Computed values

* trigonal strontium digermanide, barium atom occupying a strontium lattice site, 1/9 substitution: DFT (PBEsol) (remark: doubtful: it includes the strain energy of another functional's geometry) ΔE_sub 0.0 eV
* tetragonal AgCuIn2Te4 (No. 82), lead atom occupying an indium lattice site (site 1 of 2), 1/8 substitution: DFT (PBE) ΔE_sub 0.8 eV
* MnAl12 (Im-3), Ge substituting for Al, 1 in 24: DFT-LDA (remark: doubtful: it includes the strain energy of another functional's geometry) ΔE_sub 0.3 eV
* rhombohedral CuFeTi2O6 (No. 146), tantalum atom occupying a titanium lattice site (site 2 of 2), 1/8 substitution: DFT (PBEsol) ΔE_sub 0.4 eV
* monoclinic CoNi3Si4 (No. 6), germanium atom occupying a silicon lattice site (site 3 of 4), 1/16 substitution: DFT (PBEsol) ΔE_sub 0.6 eV
* monoclinic MgHg2Zn3S6 (No. 8), cadmium atom occupying a zinc lattice site (site 3 of 3), 1/6 substitution: PBEsol+D3 (remark: doubtful: it includes the strain energy of another functional's geometry) ΔE_sub 0.5 eV
* YAg2 (I4/mmm), Ta substituting for Y, 1 in 9: PET-OMat-S (machine-learned potential) ΔE_sub 2.7 eV
* SnGeSTe (R3m), Se substituting for Te, 1 in 7: r2SCAN meta-GGA ΔE_sub -0.3 eV
* monoclinic Zr4RuPt3Si4 (No. 6), arsenic atom occupying a silicon lattice site (site 2 of 4), 1/8 substitution: DFT (PBE) ΔE_sub 0.4 eV
* cubic Si5Ge3 (No. 215), arsenic atom occupying a silicon lattice site (next to 4 Si), 1/40 substitution: DFT (PBE) ΔE_sub 0.5 eV
* GaAl3N4 (P-43m), C substituting for N, 1 in 16: PBEsol+D3(BJ) (remark: doubtful: it includes the strain energy of another functional's geometry) ΔE_sub 4.9 eV
* monoclinic Pb2Sn4Se3Te3 (No. 10), gold atom occupying a tin lattice site (site 2 of 2), 1/8 substitution: r2SCAN meta-GGA (remark: doubtful: the cells may differ in a second way, such as a distortion that only some of them made, so their differences needn't come from the stated change) ΔE_sub 1.0 eV
* SnGeSi8 (R3m), Al substituting for Sn, 1 in 4: DFT (PBE) ΔE_sub -0.3 eV
* orthorhombic Zr2TaNb5N5 (No. 25), tin atom occupying a niobium lattice site (site 4 of 5), 1/10 substitution: r2SCAN+SOC (remark: doubtful: it includes the strain energy of another functional's geometry) ΔE_sub 4.0 eV
* orthorhombic Cd7HgSe6Te2 (No. 38), iodine atom occupying a selenium lattice site (site 4 of 4), 1/12 substitution: PET-MAD-S 1.6 (machine-learned potential) ΔE_sub 0.3 eV
* SrCd2As2 (P-3m1), Sc substituting for Sr, under +1.2% of biaxial strain in the (0001) plane (on the ordered crystal's own axes), 1 in 6: MACE-MPA-0 (machine-learned potential) ΔE_sub 1.3 eV